DFT results

Task: estimate the DFT-PBE result for TiSi (Cmmm) (+2% biaxial strain in the (001) plane).
Answer: distance from titanium to the furthest atom in its first coordination sphere 2.842 Å and strain component in the direction normal to (001) -1.564 %

Task: estimate the DFT-PBEsol result for Pb2TiSnO6 (Pmm2, no. 25) (+1.5% biaxial strain in the (001) plane).
Answer: distance from titanium to the furthest atom in its first coordination sphere 2.051 Å and strain component in the direction normal to (001) -1.608 %

Task: estimate the PBE+D3(BJ) result for Hf2TiSnS8 (Cm, no. 8) (-1.5% biaxial strain in the (100) plane).
Answer: distance from titanium to the furthest atom in its first coordination sphere 2.509 Å and strain component in the direction normal to (100) 0.776 %

Q: What does DFT-r2SCAN give for C54 titanium disilicide (at 7.5 GPa)?
A: The distance from titanium to the furthest atom in its first coordination sphere is 2.725 Å and the volume change is -4.528 %.

Task: estimate the DFT-PBE result for TiMoPt2Ni2 (C2/m, no. 12) (+2% biaxial strain in the (001) plane).
Answer: distance from titanium to the furthest atom in its first coordination sphere 2.816 Å and strain component in the direction normal to (001) -2.162 %

Q: What does DFT-PBE give for WTiO4 (P21/c) (-1% uniaxial strain along [100])?
A: The distance from titanium to the furthest atom in its first coordination sphere is 2.039 Å and the average transverse strain is 0.441 %.

Task: estimate the DFT-r2SCAN result for ZrTiSi2 (Pmn21) (-1.5% uniaxial strain along [010]).
Answer: distance from titanium to the furthest atom in its first coordination sphere 2.765 Å and average transverse strain 0.407 %

Q: What does DFT-PBE give for BaCaTi2O6 (Imm2) (remark: doubtful)?
A: The distance from titanium to the furthest atom in its first coordination sphere is 2.209 Å.

Q: What does DFT-PBEsol give for HfZr2TiO8 (C222) (-2% biaxial strain in the (001) plane)?
A: The distance from titanium to the furthest atom in its first coordination sphere is 1.994 Å and the strain component in the direction normal to (001) is 2.457 %.

Q: What does DFT-r2SCAN give for TiSi2O6 (C2, no. 5) (-1% uniaxial strain along [010])?
A: The distance from titanium to the furthest atom in its first coordination sphere is 1.812 Å and the average transverse strain is 0.051 %.

Q: What does DFT-PBEsol give for ordered Hf0.125Ti0.875Si (Pm, no. 6) (-3% biaxial strain in the (001) plane)?
A: The distance from titanium to the furthest atom in its first coordination sphere is 2.802 Å and the strain component in the direction normal to (001) is 2.930 %.

Task: estimate the DFT-PBEsol result for Ti2NiAl5 (P2, no. 3) (at 16 GPa).
Answer: distance from titanium to the furthest atom in its first coordination sphere 2.779 Å and volume change -10.73 %

Q: What does DFT-r2SCAN give for Ti2PtPdSi2 (Pmn21, no. 31)?
A: The distance from titanium to the furthest atom in its first coordination sphere is 3.368 Å.

Q: What does DFT-r2SCAN give for Ti3NbSi2Ge2 (Pmmm, no. 47) (at 16 GPa)?
A: The distance from titanium to the furthest atom in its first coordination sphere is 2.867 Å and the volume change is -9.711 %.

Q: What does PBE+D3(BJ) give for ordered TiCl1.5I1.5 (Amm2, no. 38)?
A: The distance from titanium to the furthest atom in its first coordination sphere is 3.047 Å.

Task: estimate the DFT-PBEsol result for TiSiN2O (Cc, no. 9) (-0.5% uniaxial strain along [001]).
Answer: distance from titanium to the furthest atom in its first coordination sphere 1.923 Å and average transverse strain 0.140 %